First-principles data

According to r²SCAN, Sr2BiZnO5 in Cmc21 has an absolute value of eQV_zz/h at the zinc nucleus of 26.5 MHz and a highest-frequency Zn NQR line of 7.87 MHz. According to r²SCAN, InBF₄ in Pnma has an absolute value of eQV_zz/h at the boron nucleus of 0.180 MHz and a highest-frequency B NQR line of 0.093 MHz. According to r2SCAN+rVV10, BaCaBiBr in R3̄m has an absolute value of eQV_zz/h at the calcium nucleus of 0.598 MHz, a highest-frequency Ca NQR line of 0.128 MHz, a Vzz at the Bi nucleus of 0.196 ×10²¹ V/m², a Bi quadrupolar asymmetry parameter ηQ of 0.00, an absolute value of eQV_zz/h at the bismuth nucleus of 2.00 MHz and a highest-frequency Bi NQR line of 0.334 MHz. According to r2SCAN+U, SrCoPoO₅ in C2/c has an absolute value of eQV_zz/h at the cobalt nucleus of 46.5 MHz, a highest-frequency Co NQR line of 9.92 MHz, a Vzz at the Po nucleus of 24.1 ×10²¹ V/m² and a Po quadrupolar asymmetry parameter ηQ of 0.27. At the r²SCAN level, CoNiPt in Imm2 shows an absolute value of eQV_zz/h at the nickel nucleus of 8.54 MHz and a highest-frequency Ni NQR line of 4.31 MHz. At the r²SCAN level, La5PdGa2 in Pbam shows an absolute value of eQV_zz/h at the gallium nucleus of 11.8 MHz and a highest-frequency Ga NQR line of 5.94 MHz. According to r²SCAN, K2In2GeO6 in C2/m has an absolute value of eQV_zz/h at the indium nucleus of 157 MHz, a highest-frequency In NQR line of 26.1 MHz, a Vzz at the Ge nucleus of 2.40 ×10²¹ V/m², a Ge quadrupolar asymmetry parameter ηQ of 0.46, an absolute value of eQV_zz/h at the germanium nucleus of 11.4 MHz and a highest-frequency Ge NQR line of 1.86 MHz. At the r²SCAN level, Zr₂TiPd₃ in Cmmm shows an absolute value of eQV_zz/h at the titanium nucleus of 12.0 MHz and a highest-frequency Ti NQR line of 2.58 MHz. According to r²SCAN, Ba₂Sr₂Mg₃ in R3̄m has an absolute value of eQV_zz/h at the strontium nucleus of 23.4 MHz and a highest-frequency Sr NQR line of 3.90 MHz. According to r²SCAN, MgPtGa₂ in Cmcm has an absolute value of eQV_zz/h at the gallium nucleus of 15.6 MHz and a highest-frequency Ga NQR line of 7.90 MHz. According to r²SCAN, ZrCu₂Zn₃ in P6₃/mmc has an absolute value of eQV_zz/h at the copper nucleus of 0.976 MHz and a highest-frequency Cu NQR line of 0.488 MHz. At the r2SCAN+U level, Li₂Mn(AsO₄)(CO₃) in P2₁/m shows an absolute value of eQV_zz/h at the manganese nucleus of 19.7 MHz, a highest-frequency Mn NQR line of 5.86 MHz, a Vzz at the C nucleus of 3.12 ×10²¹ V/m², a C quadrupolar asymmetry parameter ηQ of 0.43, a Vzz at the As nucleus of 2.46 ×10²¹ V/m² and an As quadrupolar asymmetry parameter ηQ of 0.80. At the r²SCAN level, Sr₂Rh₄GaSb₃ in P4̄m2 shows an absolute value of eQV_zz/h at the gallium nucleus of 9.66 MHz and a highest-frequency Ga NQR line of 4.83 MHz. At the r²SCAN level, LaNi₂In₅ in Immm shows an absolute value of eQV_zz/h at the nickel nucleus of 2.17 MHz and a highest-frequency Ni NQR line of 1.22 MHz. At the r2SCAN+U level, Sr₂CuPdO₄ in P4/mmm shows an absolute value of eQV_zz/h at the copper nucleus of 34.4 MHz, a highest-frequency Cu NQR line of 17.2 MHz, a Vzz at the O nucleus of 14.5 ×10²¹ V/m², an O quadrupolar asymmetry parameter ηQ of 0.30, an absolute value of eQV_zz/h at the oxygen nucleus of 8.95 MHz and a highest-frequency O NQR line of 2.64 MHz. At the r²SCAN level, Ca₂MgNi₄Ge₃ in P4̄m2 shows an absolute value of eQV_zz/h at the magnesium nucleus of 2.19 MHz and a highest-frequency Mg NQR line of 0.658 MHz.